SiOCH, modeled as methylated amorphous SiO2 with 2.8 Si-CH3 and 1.4 OH per nm², reaction O-H* + Si(OH)(OtBu)3 → O-Si(OH)(OtBu)2* + tBuOH (Si(OH)(OtBu)3 = tris(tert-butoxy)(hydroxy)silane) at a full inhibitor layer of (dimethylamino)trimethylsilane (bound by SiMe3(NMe2) + H* → SiC3H9* + C2H7N; 0.7 per nm²), 1.45 nm² cell, gas at 10 Pa | transition-state theory on HSE06-D3(BJ)//r2SCAN+rVV10 (remark: not checked against measurements; one patch of a glass that a learned potential made; the slab may have a lower form; with estimated vibrations) | lg(r_net / s⁻¹) per site, competing pathways excluded, T = 150 °C: -17.5 | lg(r_net / s⁻¹) per site, competing pathways excluded, T = 250 °C: -15.0 | lg(r_net / s⁻¹) per site, competing pathways excluded, T = 350 °C: -13.3
TiN(111) with 1 ML of O in the next N positions and H on 1/3 of the O, holding the O-MoOF3* left by O-H* + MoOF4 → O-MoOF3* + HF, reaction MoOF3* + H2 → MoHF3(OH)*, 0.93 nm² cell, gas at 10 Pa | transition-state theory on rev-vdW-DF2//r2SCAN+rVV10 (remark: not checked against measurements; the product can fall back, so it assumes a further step that takes 1 s; with estimated vibrations) | lg(r_net / s⁻¹) per site, competing pathways excluded, T = 150 °C: -22.4 | lg(r_net / s⁻¹) per site, competing pathways excluded, T = 250 °C: -20.3 | lg(r_net / s⁻¹) per site, competing pathways excluded, T = 350 °C: -18.9 | lg(r_net / s⁻¹) per site, competing pathways excluded, T = 450 °C: -17.9